Calculated properties

compound  space group  system  theory  remark  result
InGaN2  I-42d  -  r²SCAN  -  bulk modulus B_0 166 GPa
orthorhombic perovskite rubidium niobate  -  -  r²SCAN  -  calculated minimum direct band gap 3.67 eV
TaZn2  Fd-3m  -  r²SCAN  -  net spin moment 0.00 μ_B/atom
CdIr2Se4  Fd-3m  -  r²SCAN  -  bulk modulus B_0 100 GPa
ZrMnCo4ZnSn  P4/mmm  -  r²SCAN  -  calculated band gap 0.00 eV
MnCoAs  F-43m  -  r²SCAN  -  bulk modulus B_0 123 GPa
Al2BiAs  I-42d  -  AMSET without the carriers' screening of phonons (r²SCAN's bands fitted to HSE06's, with spin-orbit coupling)  -  AMSET hole drift mobility at T = 600 K 98 cm2/V·s; Seebeck coefficient calculated with AMSET at 600 K and a hole concentration of 10¹⁹ cm⁻³ 357 μV K⁻¹; second-best-axis μ_p at 600 K computed with AMSET 91 cm2/V·s; hole POP scattering rate at 600 K (undoped crystal) 30.4 per ps; relative contribution of polar optical phonons to hole scattering in the pure crystal at 600 K 86 %; AMSET electrical conductivity at 600 K for a hole concentration of 10¹⁹ cm⁻³ 101 S/cm
Bi8Se  P-3m1  -  r²SCAN+rVV10  -  ΔE_f 0.01 eV per atom
WON  P21/c  -  r²SCAN  -  mass per unit volume 10.59 g cm⁻³; decomposition energy ΔE_d (compound minus competing phases) 62 meV per atom; atomisation energy per atom 6.48 eV per atom
MgZn2Se2S  P3m1  (11-20)-oriented surface  r²SCAN  -  IP 6.11 eV
rhombohedral perovskite potassium metaniobate  -  -  DD-RSH-CAM with spin-orbit coupling  -  calculated smallest vertical gap relative to the band gap E_g, both from DD-RSH-CAM 0.97 eV
Mg3GaN  Pm-3m  -  r²SCAN  -  ρ(300 K) for 8 nm × 8 nm wire (r2SCAN, SOC-corrected where applicable) 29.2 uOhm cm; r2SCAN Drude scattering time τ of electrons at 300 K, including any SOC correction 14.6 fs; phonon contribution to the resistivity at 77 K from Ziman's formula with the r2SCAN functional and any spin-orbit coupling (SOC) correction 1.64 uOhm cm; r2SCAN plasma energy including any spin-orbit correction 5.01 eV; temperature coefficient of the phonon-limited resistivity at 300 K 0.396 % per K; r2SCAN electrical resistivity anisotropy ratio (max/min, including any SOC correction) 1.00
NaBaTiNbO6  R3m  -  r²SCAN with the gap of HSE06, with independent particles  -  maximum refractive index over all polarization directions at a wavelength of 450 nm 2.32
ScAsS3  Cmc21  -  r²SCAN  -  ion-clamped dielectric constant (r²SCAN) 9.00
RuIr2ZnGa2Ge2  Pnn2  temperature: 300  HSE06  k-mesh untested  lattice thermal conductivity (LTC) along the highest-LTC direction, HSE06-BTE, 300 K 2.00 W/(m K); isotopically pure mean κ_L at 300 K (HSE06, BTE) 1.72 W/(m K); lattice thermal conductivity along the a axis at 300 K from the Boltzmann transport equation with HSE06 1.66 W/(m K); bb component of the lattice thermal conductivity tensor at 300 K (BTE with HSE06 force constants) 2.00 W/(m K); κ_L,c (300 K, BTE, HSE06) 1.47 W/(m K)
Ba2TiNbO6  Fm-3m  -  r²SCAN+rVV10  -  highest Drude plasma frequency along any direction 3.48 eV
Li3AgPb2Te4  P-3m1  -  r²SCAN+rVV10  -  mass per unit volume 6.30 g cm⁻³; decomposition energy ΔE_d (compound minus competing phases) 27 meV per atom; atomisation energy per atom 3.14 eV per atom
NaAlSi6O(CN2)4N6  P21  -  PBE0, of the electrons alone, at long wavelengths  -  refractive index 1.726; optical anisotropy Δn 0.269
LaNdRhIrO6  Cm  -  HSE06  4f levels left out  calculated band gap 1.86 eV
Sm3NbO7  P21/c  temperature: 300  Boltzmann equation in r²SCAN  -  mean fractional phonon linewidth ⟨Γ/ω⟩ at T = 300 K from r²SCAN 2.6 %; off-diagonal fraction κ_OD/κ_L at 300 K (BTE, r2SCAN) 23.98 %
Rb6K6WO6  R-3  -  r²SCAN  -  ΔE_f -1.23 eV per atom
Ca5BiO5  P4/mmm  -  r²SCAN  -  633 nm reflectivity contrast between light polarizations 73 points
NaBi4Mg2O4F9  C2/c  -  HSE06  -  calculated minimum direct band gap 4.49 eV; mass per unit volume 6.99 g cm⁻³; decomposition energy ΔE_d (compound minus competing phases) 0 meV per atom
ScZr2Rh2PtIn3  Amm2  (010)-oriented surface  LDA  -  vacuum work function 4.35 eV